Calculated properties

We ran PBEsol on AgCo$_3$Ir$_2$ (P3m1) and found that its lowest optical phonon frequency at Γ (imaginary shown as negative) is 48.14 1/cm. When CoNi5Cu4 (P4/mmm) is calculated with PBEsol, the lowest optical phonon frequency at Γ (imaginary shown as negative) is 65.15 1/cm. We ran LDA on AuZr$_2$Ge$_2$ (P4/mbm) and found that its lowest optical phonon frequency at Γ (imaginary shown as negative) is 33.74 1/cm. When SnRhTe (P2$_1$/c) is calculated with PET-OMAD-S+D3(BJ) (machine-learned potential), the lowest optical phonon frequency at Γ (imaginary shown as negative) is 61.72 1/cm.